With r2SCAN meta-GGA, we obtain for Nb2WSi3Ge3 (#5) a mean Si–neighbor distance (14 nearest neighbors) of 2.879 angstrom and a mean Ge–neighbor distance (14 nearest neighbors) of 2.881 angstrom.